Calculated properties

We ran DFT-r2SCAN on a Zn atom (bonded to 4 O; 3.50 Å from the defect) at an O vacancy holding one H (charge -1; as H on metal; the missing O was bonded to 2 In and 1 Ga; nearest metals Ga at 2.0 Å, In at 2.6 Å, In at 2.9 Å, Ga at 2.9 Å and Zn at 3.3 Å) in low-density a-InGaZnO4 (ρ = 5.53 g/cm³) (remark: such values missed their lab check; a learned potential made the glass; metals trap two of the electrons, and in HSE06 such forms are almost never as stable as charge +1; the sign means little, as η is near 1) and found that its ⁶⁷Zn quadrupole coupling constant (C_Q) is 14.4 MHz and its η (EFG) is 0.94.